Simulation summary

GaTi4N3 [P63/mmc] by r2SCAN -> free-carrier plasma frequency 1.76 eV, r.m.s. Fermi speed 2.88 ×10⁵ m/s, product of resistivity and mean free path 49.5 ×10⁻¹⁶ Ω m², minimum plasma frequency 1.72 eV, plasma frequency along the direction where it is highest 1.82 eV, product of bulk resistivity and mean free path (ρ0λ) along the optimal axis 47.0 ×10⁻¹⁶ Ω m²
BaEr2CoO5 [Immm, #71] by r2SCAN+U -> barium electric field gradient (Vzz) -10.2 ×10²¹ V/m², quadrupole asymmetry parameter for barium 0.42, Ba NQCC (absolute value) 58.5 MHz, maximum barium nuclear quadrupole resonance (NQR) frequency 30.1 MHz, cobalt electric field gradient (Vzz) 13.5 ×10²¹ V/m², quadrupole asymmetry parameter for cobalt 0.16
K3MoO4F [Pnma] by r2SCAN -> mean atoms-in-molecules (AIM) charge on K 0.88 e, mean atoms-in-molecules (AIM) charge on Mo 2.67 e, mean atoms-in-molecules (AIM) charge on O -1.11 e, mean atoms-in-molecules (AIM) charge on F -0.86 e
Mg14ZrCu [P-6m2, #187] by r2SCAN -> intensity reflection coefficient at 450 nm 75 %, intensity reflection coefficient at 550 nm 75 %, intensity reflection coefficient at 633 nm 78 %, intensity reflection coefficient at 650 nm 78 %